First-principles data

Fe1 Ni1 Pt2 (P4/mmm)
functional: MS1
mean density of states in a window of roughly ±0.4 eV centred on E_F: 0.653 states/eV per atom
spin polarization ratio near the Fermi energy: -53.17 %
largest atomic spin magnetic moment: 3.386 Bohr magnetons

Cl1 Sc1 Se1 (Pmmn), two-dimensional structure, 2 layers
functional: r2SCAN
ionization potential (IP): 6.3 eV

Mo3 V2 (R-3m), (10-11) surface, 3.6 Å film
functional: r2SCAN
mean density of states in a window of roughly ±0.2 eV centred on E_F: 1.484 states/eV per atom

N1 Pt1 Sc1 Ti2 (I4/mcm), (100) surface, 8.5 Å film
functional: r2SCAN+SOC
mean density of states in a window of roughly ±0.2 eV centred on E_F: 0.560 states/eV per atom